## platinum dialuminide (space group Fm-3m), H_{i} migration
RPBE on rescaled r2SCAN geometries results
remark: not checked against measurements; the saddle has a very soft mode, so its vibrations are rough
migration energy E_m for three-dimensional diffusion including r2SCAN ZPE: 0.21 eV

## amorphous In-Zn oxide (In:Zn = 1:1), O atom (bonded to 2 In and 2 Zn; 3.95 Å from the defect) at an O vacancy holding two H (charge +2; as one H on metal and a hydroxyl; the missing O was bonded to 2 In and 1 Zn; nearest metals Zn at 1.9 Å, In at 2.0 Å, In at 2.3 Å, In at 3.2 Å and In at 3.4 Å)
LAK on r2SCAN geometries results
remark: such values missed their lab check; a learned potential made the glass
¹⁷O QCC (C_Q): 2.42 MHz

## antipolar orthorhombic (Pbca) HfO2 with Ni on 6.25% of the cation sites and compensating vacancies on 3.12% of the O sites, stress-free, one quasi-random Hf30Ni2O62 cell
DFT (PBEsol) results
remark: not checked against measurements
pseudocubic short-axis length: 4.981 angstrom
intermediate pseudocubic lattice parameter: 5.061 angstrom
longest pseudocubic axis: 5.198 angstrom

## a-InGaZnO4, one He atom
r2SCAN+rVV10 results
remark: not checked against measurements; a learned potential made the glass; in some cells the energy may include a settling of the glass
median permeation activation energy E_P (5 cells, maximum along the most favorable pathway through the glass, measured from the free gas): 1.58 eV
ZPVE-corrected permeation energy barrier (top of the easiest percolation path through the glass, free gas taken as zero, median over 5 cells): 1.65 eV
diffusion energy barrier ΔE_diff (top of the easiest pathway through the glass, with the lowest-energy site as zero), median value for 5 cells: 1.34 eV
ZPE-corrected E_a for diffusion (energy maximum on the lowest-barrier route through the amorphous solid, relative to the deepest site, median of 5 cells): 1.37 eV

## elementary step MoCl3* + * → MoCl2* + Cl* on tetragonal MoSi2(112) with Si termination
harmonic transition-state theory on rev-vdW-DF2 results
remark: this method missed its lab check on barriers
log10 of the rate constant of the forward reaction in s⁻¹ at 200 °C: 10.1
log10 of the rate constant of the forward reaction in s⁻¹ at 300 °C: 10.5
log10 of the rate constant of the forward reaction in s⁻¹ at 400 °C: 10.8
log10 of the reverse rate coefficient in s⁻¹ per surface site at 300 °C, for unit coverages of the reacting species: 6.5

## hydroxylated m-HfO2(-111) with terminal and bridging OH coverages of 2.3 and 2.3 nm⁻², O atom (in F4HMoO; bonded to H and Mo, and to Hf of the surface) of the adsorbed product of the step O-MoF5* + H2O → O-MoF4(OH)* + HF (earlier: MoF6 binds at O-H and loses F as HF), coverage 0.76 per nm²
HSE06 ΔSCF on r2SCAN+rVV10 geometries results
remark: its lab check passed, but had no case like this; the product may have lower forms
O 1s core ionization energy (relative to the vacuum level of the surface with no adsorbate, calibrated using one experimental peak): 537.74 eV
binding energy offset of the oxygen 1s photoemission peak from the substrate's own peak: 2.55 eV

## the gas-phase dissociation TiCl3(NMe2) → TiCl3 + NMe2
PBE0-D3(BJ)//ωB97X-D3(BJ) results
remark: not checked against measurements
BDE at 0 K: 2.99 eV

## an isolated pair of neutral S and Ta atoms, lowest electronic state found, classical scattering by the repulsive part of the potential, by centre-of-mass energy
scalar-relativistic ωB97M-V results
remark: not checked against measurements
cross section for momentum transfer at an energy of 100 eV: 4.05 Å²
cross section for momentum transfer at an energy of 300 eV: 2.50 Å²
cross section for momentum transfer at an energy of 1000 eV: 1.32 Å²
cross section for momentum transfer at an energy of 3000 eV: 0.678 Å²

## hcp Ru(10-10) with one adsorbed N atom per cell, cut with its top layer 0.78 Å above the next, 92 Å² surface cell
LAK + Boltzmann transport results
remark: the same calculation in r2SCAN missed its lab check
surface diffuseness 1 − p (0 = fully specular): 0.728
one surface's contribution to (ρ − ρ_0)d in a thick film, averaged over all current directions: 4.92 μΩ cm nm
surface-scattering contribution to the resistivity–thickness product per surface, thick-film limit, current along [1-210]: 6.29 μΩ cm nm
surface-scattering contribution to the resistivity–thickness product per surface, thick-film limit, current along [0001]: 3.55 μΩ cm nm
diffuse electron scattering cross section per defect: 25.1 Å²
Δ(ρt) relative to the clean surface, per defect per nm²: 1.70 μΩ cm nm

## aqueous-phase reaction of H3PO4 with SiF(OH)2(OSiF3) to form SiF3(OP(O)(OH)2) and SiF(OH)3, undissociated molecules at 1 mol/L in pure water, no explicit solvent
ωB97M-V/C-PCM//B3LYP-D4 results
remark: checked against only a few measurements
free-energy change ΔG from reactants to products at 25 °C: 21.9 kJ mol⁻¹

## the reaction COH* → CO* + H* on N-terminated ε-TaN(10-11)
rev-vdW-DF2 results
remark: not checked against measurements
reaction energy E_rxn, non-interacting separate adsorbates: -1.10 eV

## zinc-blende aluminum phosphide (space group F-43m), Y on the Al site, neutral
r2SCAN meta-GGA results
off-center displacement of Y: 0.01 angstrom

## hexagonal boron nitride, Pt on the B site
DD-RSH-CAM results
remark: spin-orbit coupling matters here, and is left out; less sure for a partly filled d or f shell
(-2/-3) thermodynamic transition level above the valence band edge: 5.99 eV
(-2/-3) thermodynamic transition level below the conduction band edge: 0.74 eV

## IrH(PF3)4/Si2Cl6/H2 thermal ALD process for IrSi on Si-terminated IrSi(011) (b < a < c), doses: 10 Pa for 2 s then 100 Pa for 10 s then 100 Pa for 10 s, with 5 s purges
a mean-field microkinetic model on RPBE//rev-vdW-DF2 (worse than guessing on published processes) results
remark: this model missed its lab check; growth from the precursor alone may be false; some by-products' volatility is assumed; saturation is unsure, as dense layers rebuild the surface; no growth of IrSi; that may be false, as this functional puts deposition too far uphill
net Ir GPC at 400 °C: 0.00 atoms/nm²
net Si GPC at 400 °C: 0.00 atoms/nm²

## HfN (space group Fm-3m), slip by 1/2[1-10] on (110), under 2% compressive biaxial strain in the plane
r2SCAN meta-GGA results
remark: not checked against measurements
unstable stacking energy, atoms relaxed only perpendicular to the fault plane: 1387 mJ/m²
fractional slip displacement at the energy maximum, relaxed only along the plane normal: 0.33
peak restoring shear stress from the GSFE curve, normal-only relaxation: 25.32 GPa

## amorphous In-Ga-Zn-O (In:Ga:Zn = 1:1:4), O atom (bonded to 1 In, 1 Ga and 2 Zn; 3.19 Å from the defect) at an O vacancy holding one H (charge +1; as H on metal; the missing O was bonded to 1 Ga and 2 Zn; nearest metals Ga at 1.7 Å, Zn at 1.9 Å, Zn at 2.9 Å, Ga at 3.4 Å and Zn at 3.4 Å)
r2SCAN meta-GGA results
remark: such values missed their lab check; a learned potential made the glass
¹⁷O QCC (C_Q): -2.91 MHz
electric-field-gradient (EFG) asymmetry η: 0.48